DFT results

Compound & Space group & System & Method & Remark & Result \\
\hline
hexagonal HfSiC$_2$ & P6$_3$mc & at 2.5 gigapascals & WC & - & volume 12.9 Å³ per atom \\
monoclinic Rb$_2$LiTlI$_4$ & P2/m & - & DSH+SOC & - & calculated band gap 4.72 eV \\
monoclinic Zn$_4$TeSe$_3$ & Cm & - & PBEsol & doubtful & mean electronic relative permittivity 6.614; long-wavelength refractive index (mean over directions) 2.572 \\
Ti2Rh4SiGe & Cmmm & +1.5% biaxial strain in the (001) plane, other dimensions held & HSE06 & - & density of states within about 0.2 eV of the Fermi level 0.111 states/eV per atom; energy relative to the unstrained cell 10.96 meV/atom; mean in-plane stress, positive in tension 8.262 GPa \\
orthorhombic CdZn$_3$SeTe$_3$ & Pmm2 & - & PBEsol & - & bulk modulus 51 GPa \\
monoclinic Hf$_4$Ta$_2$Nb$_2$SiGe$_3$ & C2 & - & OFR2 & - & density of states within about 0.4 eV of the Fermi level 0.482 states/eV per atom \\
tetragonal PtNi$_2$Al & I$\bar{4}$m2 & - & LDA (VWN) & - & net magnetic moment 0.00 μB per atom \\
chalcopyrite CuGaS2 & I-42d & -0.75% biaxial strain in the (001) plane & MS-PBEl & - & energy relative to the unstrained cell 0.750 meV/atom; mean in-plane stress, positive in tension -0.583 GPa \\
tetragonal Ti$_3$IrCo$_2$ & P4/mmm & - & LDA & - & net magnetic moment 0.00 μB per atom \\
tetragonal Cd$_4$Bi$_2$O & I4/mmm & - & r2SCAN+rVV10 & - & density of states within about 0.2 eV of the Fermi level 0.257 states/eV per atom \\
tetragonal Ge$_5$Si$_3$ & P$\bar{4}$m2 & - & HSE06 & - & calculated smallest direct gap 1.032 eV \\
monoclinic Zn$_3$HgSSeTe$_2$ & Cm & - & Stillinger-Weber (force field) & - & transverse speed of sound in a polycrystal 2.071 km/s; elastic Debye temperature 233.2 K \\